[r2SCAN] Mg2 Ru1 Zn1 (Imm2): electric field gradient (EFG) Vzz at ruthenium nuclei = 6.54 ×10²¹ V/m², EFG asymmetry (Ru) = 0.44, abs(CQ) for Ru = 72.7 MHz, max. NQR freq. (Ru) = 21.1 MHz, electric field gradient (EFG) Vzz at zinc nuclei = 3.92 ×10²¹ V/m², EFG asymmetry (Zn) = 0.62
[r2SCAN+rVV10] At1 Ba2 N1 (R-3m): electric field gradient (EFG) Vzz at barium nuclei = 1.73 ×10²¹ V/m², EFG asymmetry (Ba) = 0.00, abs(CQ) for Ba = 9.89 MHz, max. NQR freq. (Ba) = 4.94 MHz, electric field gradient (EFG) Vzz at nitrogen nuclei = 0.82 ×10²¹ V/m², EFG asymmetry (N) = 0.00
[r2SCAN] Ca2Pd2Au (Immm): electric field gradient (EFG) Vzz at calcium nuclei = -1.81 ×10²¹ V/m², EFG asymmetry (Ca) = 0.77, abs(CQ) for Ca = 1.78 MHz, max. NQR freq. (Ca) = 0.358 MHz, electric field gradient (EFG) Vzz at palladium nuclei = 13.9 ×10²¹ V/m², EFG asymmetry (Pd) = 0.43
[r2SCAN+rVV10] alpha-PdCl2 (Pnnm): electric field gradient (EFG) Vzz at chlorine nuclei = -19.2 ×10²¹ V/m², EFG asymmetry (Cl) = 0.24, abs(CQ) for Cl = 37.9 MHz, max. NQR freq. (Cl) = 19.1 MHz
[r2SCAN] Hf6 Ir5 Mn1 (Immm): electric field gradient (EFG) Vzz at manganese nuclei = 0.98 ×10²¹ V/m², EFG asymmetry (Mn) = 0.94, abs(CQ) for Mn = 7.79 MHz, max. NQR freq. (Mn) = 2.08 MHz
[r2SCAN] Ca2 Cu3 Ga4 Pd1 (P-4m2): electric field gradient (EFG) Vzz at calcium nuclei = 0.64 ×10²¹ V/m², EFG asymmetry (Ca) = 0.03, abs(CQ) for Ca = 0.631 MHz, max. NQR freq. (Ca) = 0.135 MHz, electric field gradient (EFG) Vzz at palladium nuclei = 1.06 ×10²¹ V/m², EFG asymmetry (Pd) = 0.00
[r2SCAN] BaSi2O5 (Pnma): electric field gradient (EFG) Vzz at barium nuclei = 7.60 ×10²¹ V/m², EFG asymmetry (Ba) = 0.55, abs(CQ) for Ba = 43.3 MHz, max. NQR freq. (Ba) = 22.7 MHz, electric field gradient (EFG) Vzz at silicon nuclei = -3.84 ×10²¹ V/m², EFG asymmetry (Si) = 0.08
[r2SCAN] ordered ZrAsTe0.5Se0.5 (Imm2): electric field gradient (EFG) Vzz at selenium nuclei = 1.06 ×10²¹ V/m², EFG asymmetry (Se) = 0.59
[r2SCAN] LaAgAuGe2 (I-4m2): electric field gradient (EFG) Vzz at germanium nuclei = 5.66 ×10²¹ V/m², EFG asymmetry (Ge) = 0.77, abs(CQ) for Ge = 26.8 MHz, max. NQR freq. (Ge) = 4.25 MHz
[r2SCAN] ordered Hf0.5Zr1.5Sn (P-4m2): electric field gradient (EFG) Vzz at hafnium nuclei = -7.05 ×10²¹ V/m², EFG asymmetry (Hf) = 0.07, abs(CQ) for Hf = 575 MHz, max. NQR freq. (Hf) = 123 MHz, electric field gradient (EFG) Vzz at tin nuclei = -3.52 ×10²¹ V/m², EFG asymmetry (Sn) = 0.27
[r2SCAN] Al2 Cr1 Cu1 Rh4 (P4/mmm): electric field gradient (EFG) Vzz at copper nuclei = 0.32 ×10²¹ V/m², EFG asymmetry (Cu) = 0.01, abs(CQ) for Cu = 1.68 MHz, max. NQR freq. (Cu) = 0.839 MHz
[r2SCAN] Cr1 Ga1 Ni14 (P4/mmm): electric field gradient (EFG) Vzz at chromium nuclei = -0.35 ×10²¹ V/m², EFG asymmetry (Cr) = 0.00, abs(CQ) for Cr = 1.25 MHz, max. NQR freq. (Cr) = 0.626 MHz, electric field gradient (EFG) Vzz at gallium nuclei = 0.09 ×10²¹ V/m², EFG asymmetry (Ga) = 0.00